Simulation summary

BaAuCu (space group P-6m2), Pt substituting for Au, 1 in 8 by HSE06 (remark: doubtful) => mean density of states in a window of roughly ±0.4 eV centred on E_F 0.303 states/eV per atom
BaCe2ZnS5 (space group I4/mcm, #140), neutral Ba monovacancy (VBa), 36-atom supercell, referenced to the pure elements by MACE-MPA-0 (machine-learned potential) => defect formation energy 3.89 eV
SrCaCu2As2(11-20) surface (space group P-3m1, #164), 6.3 Å thick film by HSE06 => surface energy γ 1.02 J/m2
FePd2Cu(110) surface (space group P4/mmm, #123), 7.7 Å thick film by EAM (force field) => surface energy γ 1.67 J/m2